Relaxed structures from a DFT study of a free-standing (001) film of 6 cation layers cut from anatase (I41/amd) TiO2; 2×2 cell, with 1 H2O taken up on each face per 57 Å² cell

They can include metastable forms, forms that only their symmetry keeps from distorting, and reference structures, such as a clean host or a free molecule. Many lattices were held, and may come from another functional. Learned potentials proposed many of the starting structures, and made any amorphous part.

A film (4 H, 50 O and 24 Ti atoms), relaxed in r2SCAN+rVV10:
78
Lattice="7.5494 0 0 0 7.5494 0 0 0 30.8" pbc="T T F"
H 7.369 2.784 7.007
O 7.422 3.708 7.277
H 1.256 1.721 8.686
O 0.292 1.627 8.78
O 3.652 1.734 8.826
O 3.825 5.614 8.874
O 7.503 5.745 8.91
Ti 7.512 3.957 9.072
Ti 3.773 0.087 9.416
Ti 3.768 3.917 9.358
Ti 7.541 7.443 9.545
O 1.847 3.745 9.648
O 5.683 3.637 9.662
O 5.684 0.076 9.775
O 1.903 7.397 9.823
O 3.769 3.842 11.227
O 7.541 3.825 11.282
O 3.79 0.083 11.351
O 0.003 7.517 11.418
Ti 1.822 3.755 11.63
Ti 5.712 3.757 11.637
Ti 1.925 7.519 11.769
Ti 5.646 7.549 11.779
O 1.875 1.894 12.091
O 5.677 1.907 12.115
O 1.917 5.646 12.12
O 5.635 5.661 12.097
O 5.641 0.004 13.707
O 1.87 3.766 13.67
O 5.671 3.779 13.675
O 1.912 7.544 13.713
Ti 1.886 1.905 14.081
Ti 5.661 1.921 14.095
Ti 1.888 5.628 14.092
Ti 5.658 5.639 14.086
O 3.774 1.907 14.486
O 7.548 1.879 14.487
O 3.774 5.642 14.495
O 7.548 5.669 14.487
O 1.887 1.886 16.066
O 5.661 1.888 16.072
O 1.886 5.645 16.077
O 5.661 5.651 16.069
Ti 0.001 1.878 16.468
Ti 3.772 1.88 16.469
Ti 3.775 5.656 16.476
Ti 7.547 5.658 16.473
O 3.776 3.768 16.872
O 7.546 3.768 16.868
O 3.775 7.544 16.875
O 7.547 7.543 16.877
O 0.015 1.873 18.448
O 3.761 1.872 18.448
O 3.782 5.653 18.46
O 7.544 5.653 18.457
Ti 0.03 0.013 18.866
Ti 3.746 0.013 18.865
Ti 0.017 3.777 18.852
Ti 3.759 3.777 18.854
O 1.888 3.711 19.258
O 5.663 3.668 19.252
O 1.888 7.47 19.253
O 5.663 7.48 19.284
O 0.045 0.178 20.843
O 3.732 0.178 20.842
O 0.006 3.892 20.805
O 3.77 3.891 20.806
Ti 5.663 3.7 21.163
Ti 1.888 3.998 21.245
Ti 5.663 7.509 21.174
Ti 1.888 7.391 21.299
O 5.663 2.039 21.713
O 5.663 5.841 21.699
O 1.889 5.727 21.789
O 1.887 3.042 22.703
O 1.89 0.579 23.018
H 1.889 2.089 23.015
H 1.895 0.013 23.793
